crystal, symmetry, method, volume [Å³/atom]
K2TiS3, Cmcm, HSEsol, 25.8
Ca2(BH4)3Cl, C222_1, DFT-r2SCAN, 10.6
calcium zirconium borate, R-3, r2SCAN+U, 11.3
ordered Hf0.4Zr0.6N, R3m, DFT-r2SCAN, 11.9